Simulation summary

optB88-vdW//rev-vdW-DF2 gives Ni(CH2CHCH2)Cp adsorbed on Ni-terminated δ-Ni2Si(100) (axes b < a < c) precovered with 4.8 I per nm² (A = 1.05 nm²) (remark: the same calculation in rev-vdW-DF2 missed its lab check on clean surfaces; it binds differently on the clean surface) a change in adsorption energy from the clean surface (positive if weaker) of 2.05 eV.